| formula | symmetry | system | method | remark | result |
|---|---|---|---|---|---|
| Mn impurity in the coherent twin boundary (Σ3 [1-10](111) symmetric tilt) of FCC Cu | - | on Cu sites, solute coverage 6.02 atoms/nm² | LDA + Landauer transport | the same calculation in r2SCAN missed its lab check on pure metals' clean boundaries; the solute hardly binds there; the solute's site lies off the boundary plane; what a magnetic solute adds depends strongly on the functional; may not be converged | specific resistance of one spin channel alone (spin up) 0.272 fΩ m²; specific resistance of one spin channel alone (spin down) 1.20 fΩ m² |
| clean (110) facet of W | - | methoxo(methyl)bis(methylcyclopentadienyl)hafnium adsorbed on a full inhibitor layer of (dimethylamino)trimethylsilane (bound by SiMe3(NMe2) → SiC5H14N* + ½ H2; 2.0 per nm²), 1.48 nm² surface unit cell | r²SCAN+rVV10 | not checked against measurements | molecular adsorption energy (negative if bound) -0.60 eV |
| an extra Co atom in organosilicate glass (SiCOH) with one methyl group to each Si | - | charge -1, Fermi level at mid-gap, mean over cells' lowest sites | DD-PBE0 on r²SCAN geometries | not checked against measurements; the glass is a bond-switching model | solution energy (against a free Co atom) 2.20 eV |
| bare Co(0001) | - | reaction Ru(tmm)(CO)3 → C7H5O3Ru* + H* (by C-H scission; Ru(tmm)(CO)3 = tricarbonyl(trimethylenemethane)ruthenium) at a full inhibitor layer of 3-hexyne (bound by hexyne → C6H9* + ½ H2; 3.4 per nm²), less one molecule per cell,, 1.47 nm² cell | r²SCAN+rVV10 | not checked against measurements; an unconfirmed saddle; the reference layer relaxed to a lower form | transition-state energy (relative to the separated reactants) 0.23 eV; activation barrier (from the adsorbed state) 1.05 eV; shift of the transition-state energy by the inhibitor (inhibited less uninhibited surface, each at its best site) 2.62 eV |
| aqueous cleavage of the Si-O bond of Si(OH)2(O⁻)-OSiH3 (a cluster model of SiO2 in an alkali) by H3PO4 | - | 3 additional explicit water molecules, 1 M etchant, associative mechanism | ωB97M-V/SMD//B3LYP-D4 | this method missed its lab check | Gibbs energy barrier at 25 °C (largest rise from the reactants or any minimum reached first) 64.1 kJ/mol; log10 of the Eyring rate per bond in s⁻¹ (25 °C, 1 mol/L of etchant) 1.6 |
| O vacancy with 2 added H atoms near the amorphous HfO2/amorphous InGaZnO4 interface | - | 0.0 Å into the a-HfO2 from interface 1 | DFT (r2SCAN) | one site in one model; includes a wider rearrangement of the stack; a lower structure may be missing; the passivant doesn't stay bonded at the defect; not checked against measurements | binding energy (positive if bound) relative to 2 free H atoms (charge +2 before and after) 4.43 eV |
| a-InGaZnO4 at a low density of 4.75 g/cm³ | - | O atom (bonded to 1 In, 1 Ga and 1 Zn; 2.80 Å from the defect) at an O vacancy holding one H (charge -1; as H on metal; the missing O was bonded to 2 In and 1 Ga; nearest metals Ga at 1.9 Å, In at 2.0 Å, In at 3.1 Å, Zn at 3.1 Å and In at 3.8 Å) | LAK on r²SCAN geometries | such values missed their lab check; a learned potential made the glass; it may ionize in a larger cell; metals trap two of the electrons, and in HSE06 such forms are almost never as stable as charge +1 | quadrupole coupling C_Q of ¹⁷O 4.27 MHz |
| clean (0001) facet of Ru | - | NH3 adsorbed on a full inhibitor layer of (dimethylamino)trimethylsilane (bound by SiMe3(NMe2) → SiC5H14N* + ½ H2; 1.9 per nm²), cell footprint 1.57 nm², gas pressure set to 10 Pa | transition-state theory on optB88-vdW//r²SCAN+rVV10 | r2SCAN+rVV10 missed its lab check on layers' densities and losses | log10 of the equilibrium fractional coverage by the intact molecule, ignoring reactions (250 °C) -5.9 |
| wz-GaN with a cation-site La concentration of 16.7% | - | (0001) film, equibiaxial strain +3%, one SQS realization, cell contents Ga40La8N48 | r²SCAN+rVV10 | the same calculation in HSE06 missed its lab check | calculated band gap (counting any defect levels) 1.5 eV |
| carbon | Fd-3m | oxygen at a substitutional site (O_C), neutral defect with 2 unpaired electrons, concentration 1 × 10²⁰ cm⁻³ | PBEsol (partly with r²SCAN force constants) + T-matrix and Boltzmann transport | the same calculation in r2SCAN missed its lab check; leaves out scattering by the defect's spin or reorientation; from a small supercell, whose images affect the defect strongly | mean phonon-defect scattering rate from the mass change alone (4 THz) 0.0051 ns⁻¹; mean phonon-defect scattering rate from the mass change alone (6 THz) 0.028 ns⁻¹; mean phonon-defect scattering rate from the mass change alone (8 THz) 0.097 ns⁻¹; mean phonon-defect scattering rate from the mass change alone (12 THz) 0.71 ns⁻¹; mean phonon-defect scattering rate from the mass change alone (16 THz) 4.5 ns⁻¹; mean phonon-defect scattering rate from the mass change alone (24 THz) 9.6 ns⁻¹ |
| bare TiN(100) | - | reaction HBpin → B(pin)* + H* (HBpin = pinacolborane), 1.16 nm² cell | optB88-vdW//r²SCAN+rVV10 | not checked against measurements | reaction energy (from the separated reactants to the adsorbed products) -0.72 eV |
| equilibrium [NiCl2(H2O)4](aq) + Cl⁻(aq) ⇌ [NiCl3(H2O)3]⁻(aq) + H2O | - | - | PBE0-D3(BJ)/SMD//B3LYP-D4 with 12 explicit outer waters | the same calculation in ωB97M-V/SMD missed its lab check; the method's mean absolute error on like measurements is 2.2 log units | log10 of the binding constant at 25 °C -3.6 |